Calculated properties

| Compound | System | Method | Remark | Result |
|---|---|---|---|---|
| amorphous InGaZnO4 | O atom (bonded to 2 In, 1 Ga and 1 Zn; to 1 In, 1 Ga and 2 Zn without the defect; 2.81 Å from the defect) at interstitial H (charge -1; as H on metal; nearest metals In at 1.9 Å, In at 1.9 Å, Ga at 2.8 Å, Ga at 2.8 Å and Zn at 3.2 Å) | LAK on r2SCAN geometries | such values missed their lab check; a learned potential made the glass; usually not the lowest form at this charge; includes a lasting rearrangement of the glass; the sign means little, as η is near 1 | C_Q(¹⁷O) -1.47 MHz |
| a-InZnO (In:Zn = 1:5) | O atom (neighbours In at 2.10 Å (which has 5 O), Zn at 2.12 Å (4 O), In at 2.15 Å (6 O), In at 2.18 Å (5 O); 2.73 Å from the defect) at interstitial H (charge -1; as H on metal; nearest metals Zn at 1.7 Å, Zn at 1.9 Å, In at 2.5 Å, Zn at 2.6 Å and Zn at 2.7 Å) | HSE06 on r2SCAN geometries | such values missed their lab check; a learned potential made the glass; usually not the lowest form at this charge | C_Q(¹⁷O) 2.05 MHz; quadrupolar asymmetry parameter ηQ 0.08 |
| amorphous multicomponent oxide with In, Ga and Zn cations in a mole ratio of 1:1:2 | O atom (bonded to 1 In and 3 Zn; 3.57 Å from the defect) at an O vacancy (charge 0; the missing O was bonded to 1 In, 1 Ga and 2 Zn; nearest metals Ga at 1.7 Å, Zn at 1.7 Å, In at 1.8 Å, Zn at 2.3 Å and In at 3.4 Å) | HSE06 on r2SCAN geometries | such values missed their lab check; a learned potential made the glass | C_Q(¹⁷O) 1.66 MHz |
| a-InGaO (In:Ga = 1:1) | O atom (bonded to 1 In and 3 Ga at 1.86 to 2.17 Å), defect-free, melt-quenched sample 2 | LAK on r2SCAN geometries | such values missed their lab check; a learned potential made the glass | C_Q(¹⁷O) -3.33 MHz |
| amorphous multicomponent oxide with In, Ga and Zn cations in a mole ratio of 2:2:1 | O atom (bonded to 2 Ga and 1 Zn at 1.80 to 2.01 Å), defect-free, melt-quenched sample 4 | HSE06 on r2SCAN geometries | such values missed their lab check; a learned potential made the glass; the sign means little, as η is near 1 | C_Q(¹⁷O) 3.78 MHz |
| amorphous multicomponent oxide with In, Ga and Zn cations in a mole ratio of 3:2:1 | O atom (bonded to 2 In and 1 Ga; 3.26 Å from the defect) at an O vacancy (charge 0; the missing O was bonded to 2 In and 1 Ga; nearest metals In at 1.8 Å, In at 2.3 Å, Ga at 2.6 Å, Ga at 3.0 Å and Ga at 3.3 Å) | LAK on r2SCAN geometries | such values missed their lab check; a learned potential made the glass; it may ionize in a larger cell | C_Q(¹⁷O) 4.33 MHz |
| amorphous In-Ga-Zn oxide (In:Ga:Zn = 10:1:1) | O atom (bonded to 4 In; 3.09 Å from the defect) at interstitial H (charge +1; as a hydroxyl; nearest metals In at 2.6 Å, In at 2.7 Å, In at 2.8 Å, Ga at 3.0 Å and In at 3.2 Å) | HSE06 on r2SCAN geometries | such values missed their lab check; a learned potential made the glass | C_Q(¹⁷O) 2.34 MHz |
| amorphous In-Ga-Zn oxide (In:Ga:Zn = 4:2:3) | O atom (bonded to 2 In and 2 Zn; 3.28 Å from the defect) at interstitial H (charge +1; as a hydroxyl; nearest metals Ga at 2.5 Å, In at 2.5 Å, In at 2.6 Å, Ga at 2.7 Å and In at 2.8 Å) | LAK on r2SCAN geometries | such values missed their lab check; a learned potential made the glass | C_Q(¹⁷O) 1.82 MHz |
| amorphous multicomponent oxide with In, Ga and Zn cations in a mole ratio of 2:3:1 | O atom (bonded to 2 In, 1 Ga and 1 Zn at 1.87 to 2.31 Å), defect-free, melt-quenched sample 1 | DFT-r2SCAN | such values missed their lab check; a learned potential made the glass | C_Q(¹⁷O) 3.25 MHz; quadrupolar asymmetry parameter ηQ 0.24 |
| amorphous Ga2O3 | O atom (bonded to 3 Ga at 1.84 to 1.92 Å) (the highest in coupling of 3 such), defect-free, melt-quenched sample 4 | DFT-r2SCAN | such values missed their lab check; a learned potential made the glass | C_Q(¹⁷O) 6.15 MHz; quadrupolar asymmetry parameter ηQ 0.36 |
| amorphous In-Zn oxide (In:Zn = 1:3) | O atom (bonded to 4 Zn; 3.20 Å from the defect) at interstitial H (charge +1; as a hydroxyl; nearest metals Zn at 2.3 Å, In at 2.7 Å, Zn at 2.7 Å, Zn at 2.8 Å and In at 2.8 Å) | DFT-r2SCAN | such values missed their lab check; a learned potential made the glass | C_Q(¹⁷O) 1.69 MHz; quadrupolar asymmetry parameter ηQ 0.63 |
| a-InGaO (In:Ga = 3:1) | O atom (bonded to 4 In; to 3 In without the defect; 2.89 Å from the defect) at interstitial H (charge +1; as a hydroxyl; nearest metals In at 2.6 Å, In at 2.7 Å, In at 2.8 Å, In at 2.9 Å and In at 3.0 Å) | HSE06 on r2SCAN geometries | such values missed their lab check; a learned potential made the glass; includes a lasting rearrangement of the glass | C_Q(¹⁷O) -3.70 MHz |
| a-GaZnO (Ga:Zn = 1:2) | O atom (bonded to 2 Ga and 2 Zn; 2.78 Å from the defect) at an O vacancy holding two H (charge +2; as one H on metal and a hydroxyl; the missing O was bonded to 2 Ga and 1 Zn; nearest metals Ga at 1.8 Å, Ga at 1.9 Å, Zn at 2.3 Å, Zn at 2.7 Å and Zn at 3.6 Å) | LAK on r2SCAN geometries | such values missed their lab check; a learned potential made the glass | C_Q(¹⁷O) -3.36 MHz |
| amorphous In-Ga-Zn oxide (In:Ga:Zn = 1:2:1) | O atom (bonded to 1 In, 1 Ga and 1 Zn at 1.82 to 2.09 Å), defect-free, quenched sample 3 | LAK on r2SCAN geometries | such values missed their lab check; a learned potential made the glass | C_Q(¹⁷O) 5.59 MHz |
| a-GaZnO (Ga:Zn = 1:5) | O atom (bonded to 4 Zn; 3.07 Å from the defect) at interstitial H (charge -1; as H on metal; nearest metals Zn at 1.7 Å, Zn at 1.8 Å, Zn at 2.6 Å, Zn at 3.3 Å and Zn at 3.3 Å) | HSE06 on r2SCAN geometries | such values missed their lab check; a learned potential made the glass; usually not the lowest form at this charge | C_Q(¹⁷O) 2.82 MHz |
| amorphous In-Ga-Zn oxide (In:Ga:Zn = 3:1:1) | O atom (bonded to 3 In and 1 Zn; 3.28 Å from the defect) at interstitial H (charge +1; as a hydroxyl; nearest metals In at 2.5 Å, Zn at 2.6 Å, In at 2.8 Å, In at 2.8 Å and Zn at 2.8 Å) | HSE06 on r2SCAN geometries | such values missed their lab check; a learned potential made the glass; includes a lasting rearrangement of the glass | C_Q(¹⁷O) 1.97 MHz |
| amorphous In-Zn oxide (In:Zn = 1:1) | O atom (neighbours Zn at 1.93 Å (which has 4 O), Zn at 1.98 Å (3 O), In at 2.18 Å (5 O), In at 2.44 Å (5 O); 2.83 Å from the defect) at an O vacancy holding two H (charge 0; as two H on metals; the missing O was bonded to 2 In and 1 Zn; nearest metals Zn at 1.9 Å, In at 2.0 Å, In at 2.1 Å, In at 3.1 Å and In at 3.4 Å) | DFT-r2SCAN | such values missed their lab check; a learned potential made the glass; includes a lasting rearrangement of the glass | C_Q(¹⁷O) 2.02 MHz; quadrupolar asymmetry parameter ηQ 0.68 |
| a-InGaO (In:Ga = 1:2) | O atom (bonded to 1 In and 2 Ga; 1.92 Å from the defect) at interstitial H (charge -1; as a hydroxyl; nearest metals Ga at 2.5 Å, In at 2.6 Å, Ga at 2.6 Å, In at 2.8 Å and Ga at 2.9 Å) | LAK on r2SCAN geometries | such values missed their lab check; a learned potential made the glass; metals trap two of the electrons, and in HSE06 such forms are almost never as stable as charge +1; includes a lasting rearrangement of the glass | C_Q(¹⁷O) 4.22 MHz |
| a-InZnO (In:Zn = 1:2) | O atom (bonded to 2 In and 2 Zn; 3.41 Å from the defect) at an O vacancy holding two H (charge +2; as one H on metal and a hydroxyl; the missing O was bonded to 2 In and 2 Zn; nearest metals Zn at 1.9 Å, In at 2.0 Å, In at 2.3 Å, Zn at 3.0 Å and Zn at 3.5 Å) | HSE06 on r2SCAN geometries | such values missed their lab check; a learned potential made the glass; the sign means little, as η is near 1 | C_Q(¹⁷O) -1.36 MHz |
| amorphous In-Ga-Zn oxide (In:Ga:Zn = 5:1:3) | O atom (bonded to 1 In and 3 Zn at 1.98 to 2.16 Å), defect-free, quenched sample 1 | LAK on r2SCAN geometries | such values missed their lab check; a learned potential made the glass; the sign means little, as η is near 1 | C_Q(¹⁷O) -1.67 MHz |
| amorphous multicomponent oxide with In, Ga and Zn cations in a mole ratio of 1:3:6 | O atom (bonded to 1 In and 2 Ga at 1.84 to 2.09 Å), defect-free, melt-quenched sample 2 | r2SCAN with semicore states | such values missed their lab check; a learned potential made the glass | C_Q(¹⁷O) 5.00 MHz |
| a-InGaO (In:Ga = 2:1) | O atom (bonded to 2 In and 1 Ga at 1.90 to 2.17 Å), defect-free, melt-quenched sample 2 | LAK on r2SCAN geometries | such values missed their lab check; a learned potential made the glass | C_Q(¹⁷O) 2.09 MHz |
| amorphous In2O3 | O atom (bonded to 4 In; 3.28 Å from the defect) at interstitial H (charge -1; as a hydroxyl; nearest metals In at 2.6 Å, In at 2.7 Å, In at 2.7 Å, In at 2.8 Å and In at 2.9 Å) | LAK on r2SCAN geometries | such values missed their lab check; a learned potential made the glass; it may ionize in a larger cell; metals trap two of the electrons, and in HSE06 such forms are almost never as stable as charge +1 | C_Q(¹⁷O) 1.51 MHz |
| amorphous multicomponent oxide with In, Ga and Zn cations in a mole ratio of 2:1:2 | O atom (bonded to 2 In, 1 Ga and 1 Zn; 3.57 Å from the defect) at interstitial H (charge +1; as a hydroxyl; nearest metals Zn at 2.4 Å, In at 2.5 Å, Ga at 2.5 Å, Ga at 2.5 Å and Zn at 2.6 Å) | DFT-r2SCAN | such values missed their lab check; a learned potential made the glass; the sign means little, as η is near 1 | C_Q(¹⁷O) -2.26 MHz; quadrupolar asymmetry parameter ηQ 0.92 |